Calculated properties

We ran RPBE//r2SCAN+rVV10 on the reaction Sn-O-H* + ZnEt2 → Sn-O-ZnEt* + C2H6 (next cycle's ligand exchange; following O-H* + SnCl4 → O-SnCl3* + HCl and then O-SnCl3* + H2O → O-SnCl2(OH)* + HCl and then O-SnCl2(OH)* + H2O → O-SnCl(OH)2* + HCl and then O-SnCl(OH)2* + H2O → O-Sn(OH)3* + HCl; the grafted Sn is bonded to one O and one OH of the surface) on α-cristobalite SiO2(101) with 4.9 single silanols per nm² (1.63 nm² cell) (remark: r2SCAN+rVV10 missed its lab check on barriers; the starting surface has a lower form) and found that its activation barrier (from the adsorbed state) is 0.32 eV, its transition-state energy (relative to the separated reactants) is 0.81 eV, its reverse barrier (from the adsorbed products) is 1.59 eV and its overall barrier (largest rise from any state to a later one, desorption included) is 0.81 eV.

When the reaction AlCl3 → AlCl2* + Cl* (dissociative adsorption) on Ge(100)-p(2×2) with tilted dimers and no adsorbates (surface cell area 1.28 nm²) is calculated with HSE06-D3(BJ)//r2SCAN+rVV10 (remark: r2SCAN+rVV10 missed its lab check on barriers; the saddle may be that of another motion), the activation barrier (from the adsorbed state) is 0.51 eV, the transition-state energy (relative to the separated reactants) is -1.44 eV, the reverse barrier is 0.07 eV and the overall barrier (largest rise from any state to a later one) is 0.51 eV.

When the reaction Si-H* + Cu(hfac)2 → Si-Cu(hfac)* + Hhfac (ligand exchange on a hydrogen-ended surface) on H-terminated Si(100)-(2×1) with one H per dimer atom (surface cell area 1.18 nm²) is calculated with HSE06-D3(BJ)//r2SCAN+rVV10 (remark: not checked against measurements; crowded by its periodic images), the activation barrier (from the adsorbed state) is 1.36 eV, the transition-state energy (relative to the separated reactants) is 0.55 eV and the reverse barrier (from the adsorbed products) is 0.69 eV.